Calculated properties

At the optB86b-vdW level, NiAs-type TiTe (under an applied pressure of 4.5 GPa) shows a density of states within about 0.2 eV of the Fermi energy of 0.612 states/eV per atom and an average Fermi velocity of 2.119 10⁵ m/s.